crystal; space group; theory; result
Ge1 Ir1 V1; P-6m2; DFT-r2SCAN; "Ir quadrupolar coupling magnitude 179 MHz; highest pure quadrupole resonance frequency of iridium 89.7 MHz"
C3 Hg1 K1 N3 S3; P21/m; DFT-r2SCAN; "Hg quadrupolar coupling magnitude 338 MHz; highest pure quadrupole resonance frequency of mercury 170 MHz"
F6 Ga1 Hg1 Rb1; P312; DFT-r2SCAN; "Hg quadrupolar coupling magnitude 146 MHz; highest pure quadrupole resonance frequency of mercury 73.0 MHz"
Au2 Pd5 Zr1; Pbam; DFT-r2SCAN; "Au quadrupolar coupling magnitude 127 MHz; highest pure quadrupole resonance frequency of gold 64.0 MHz"